Simulation summary

compound & case & theory & remark & infrared intensity I$_{⊥}$ (per cell, field perpendicular to the surface plane) [km/mol] \\
\hline
α-cristobalite SiO$_{2}$(101) slab bearing 4.9 single silanols (≡Si-OH) per square nanometer of surface & band of the symmetric C-H stretch of CH3 bonded to C (one mode per cell) at the reacting site before the step O-Ru(EtCp)* + N2H4 → O-Ru(NHNH2)* + EtCpH (earlier: Ru(EtCp)(dmpd) binds at O-H and loses dmpd as Hdmpd; dmpd = 2,4-dimethylpentadienyl), 1.6 nm² cell & rev-vdW-DF2 & not checked against measurements & 0.9 \\
clean Si(001)-2×1 & band of the twist of BH2 bonded to Si and Sn (mixed with the bend of SiH bonded to B, two Si and Sn; one mode per cell) at the reacting site after the step BH3(g) → BH2* + H* (at the two atoms of one dimer (bare Si and bare Sn)), 2.4 nm² cell & GGA-PBEsol & not checked against measurements; the product may have lower forms & 0.0 \\